We ran HSE06 on AlIn$_{5}$P$_{6}$ (P3m1) and found that its volume is 24.8 Å³ per atom.

We ran SevenNet-l3i5 (machine-learned potential) on Al$_{2}$HfRh$_{6}$Sc$_{3}$ (Immm) and found that its volume is 15.9 Å³ per atom.

When NbV$_{4}$Zr (F-43m) is calculated with rev-vdW-DF2, the density of states within about 0.2 eV of the Fermi level is 1.657 states/eV per atom.

We ran PBEsol on CsRbK4Te2H2 (I4/mmm) and found that its theoretical band gap is 2.33 eV.